{"formula": "Co2Ga2Ge", "sg": "P-3m1, No. 164", "xc": "r²SCAN", "formation energy per atom [eV per atom]": -0.2}
{"formula": "Nb4Ru5Co", "sg": "C2/m, No. 12", "xc": "r²SCAN", "calculated E_gap [eV]": 0.0}
{"formula": "Mg3Sc3Rh2", "sg": "P-62m, No. 189", "case": "V_Sc (q = 0), 24-atom simulation cell", "xc": "r²SCAN+SOC", "N(E) within ~0.4 eV of EF [states/eV per atom]": 0.668}
{"formula": "Co2PdNi2", "sg": "I4/mmm, No. 139", "xc": "GGA-PBEsol", "vt (polycrystal) [km/s]": 3.288, "ΘD (elastic) [K]": 486.1}